First-principles data

[BEEF-vdW] FeCoAl₂ intermetallic (space group Fm-3m): calculated bandgap energy = 0.00 eV
[PBEsol] Ti₆Zn₂Al₃In intermetallic (space group I4mm): mean atomic volume = 15.9 A^3/atom
[HSE06] ZrTiNbN3 (space group P3m1): ΔH_f = -1.56 eV atom⁻¹
[DD-PBE0+SOC] O₄TeZn (space group P2/c), biaxially strained by +3.6% in the (010) plane, cell otherwise fixed: calculated minimum direct energy gap = 3.137 eV
[r2SCAN] CuAgIn₄ intermetallic (space group P4/mmm) (remark: without LO-TO splitting): highest Γ-point phonon frequency = 163 cm-1
[PBEsol] delta-tungsten mononitride (remark: without LO-TO splitting): highest Γ-point phonon frequency = 481 cm-1
[rVV10] Hf2Se3Te (space group Cm), at 2 GPa: min. optical phonon freq. at Γ (imag. as negative) = 53.93 cm-1
[r2SCAN] CaHgI2 (space group R-3m), +4.5% biaxial strain in the (11-20) plane, other dimensions held: min. optical phonon freq. at Γ (imag. as negative) = 10.32 cm-1, mean electronic dielectric constant ε_∞ = 3.272, isotropically averaged refractive index n(λ → ∞) = 1.809
[HSEsol] 10H-zinc monosulfide (space group P6₃mc), -1.6% isotropic strain within the (0001) plane: calculated minimum direct energy gap = 3.280 eV [experiment: unstrained ZnS (sphalerite, F-43m): band gap = 3.6 eV (at Γ)]
[PBEsol] niobium tungsten ruthenium silicide NbWRu₆Si₄ (space group I4/mmm), under uniaxial strain of +0.5% in the [001] direction: electronic density of states near the Fermi level (within about 0.4 eV) = 0.514 states/eV per atom, strain energy per atom = 0.398 meV atom⁻¹, uniaxial stress (tension positive) = 1.532 GPa
[MVS] CaAlNO (space group Pmc21): electron effective mass m* = 0.40 mₑ
[LDA (VWN)] NiIr₂ intermetallic (space group P-3m1), lattice fixed to that of RuIr₂: electronic density of states near the Fermi level (within about 0.2 eV) = 1.480 states/eV per atom, ⟨v_F⟩ = 3.513 10⁵ m/s, spin polarisation near the Fermi level = -12.20 %, max. atomic spin moment m_s = 0.239 μB
[PBEsol] OSb₂Sr₄ (space group I4mm), under uniaxial strain of +1% in the [001] direction: cell parameter a = 4.908 angstrom, lattice parameter c = 17.37 angstrom, density ρ = 4.842 g cm⁻³, mean distance to the closest neighbouring atom = 2.851 angstrom, minimum distance from O to its nearest neighbors = 2.464 angstrom, d_max from O to its first coordination shell = 2.617 angstrom
[LDA] Na₂O₆SiTe (space group R3): calculated minimum direct energy gap = 3.493 eV
[PBEsol] indium aluminum gallium selenide In₂AlGaSe₆ (space group P1), under an applied pressure of 4 GPa: mean atomic volume = 23.9 A^3/atom
[PBEsol] indium copper antimonide InCu₂Sb (space group Pmmm): electronic density of states near the Fermi level (within about 0.2 eV) = 0.384 states/eV per atom, ⟨v_F⟩ = 10.19 10⁵ m/s
[HSE06] cadmium zinc indium oxide CdZnIn₄O₈ (space group R3m): min. optical phonon freq. at Γ (imag. as negative) = 82.15 cm-1
[WC] Ti₂WAl₅ intermetallic (space group Pmm2): electronic density of states near the Fermi level (within about 0.2 eV) = 0.577 states/eV per atom
[PET-OMat-S (machine-learned potential)] scandium gallium aluminum nitride Sc₂Ga₂AlN₅ (space group R3m): elastic constant C44 = 42.66 GPa, Poisson's ratio ν_H in the Hill approximation = 0.309, longitudinal sound speed in the polycrystalline material = 7.482 km s⁻¹, polycrystalline shear wave velocity = 3.934 km s⁻¹, Θ_D (elastic) = 561.1 K
[PET-OMat-S (machine-learned potential)] Co₂CuAl intermetallic (space group I4/mmm): elastic constant C44 = 111.6 GPa, Poisson's ratio ν_H in the Hill approximation = 0.325, longitudinal sound speed in the polycrystalline material = 5.696 km s⁻¹, polycrystalline shear wave velocity = 2.902 km s⁻¹, Θ_D (elastic) = 427.4 K
[PET-OMat-S (machine-learned potential)] calcium silver zinc silicide CaAgZnSi₂ (space group I-4m2): mean atomic volume = 18.8 A^3/atom
[HSE12] CaTiPd₂ intermetallic (space group P4/mmm), lattice fixed to that of CaTiNi₂: calculated bandgap energy = 0.00 eV
[r2SCAN] Nb2Pt (space group I4/mcm), -0.8% biaxial strain in the (001) plane: min. optical phonon freq. at Γ (imag. as negative) = 90.84 cm-1
[PBEsol] La₂Au intermetallic (space group P-3m1) (remark: without LO-TO splitting): highest Γ-point phonon frequency = 110 cm-1